Calculated properties

formula & method & CBO (Al0.5625Ga0.4375P − Al0.125Ga0.875P) [eV] & VBO (Al0.125Ga0.875P − Al0.5625Ga0.4375P) [eV] & computed band gap of Al0.125Ga0.875P [eV] & computed band gap of Al0.5625Ga0.4375P [eV] \\
\hline
AlGaP (12.5% Al)/AlGaP (56.25% Al) heterojunction grown on GaP(001) & HSE06 + SOC & -0.275 & 0.256 & 2.230 & 2.211 \\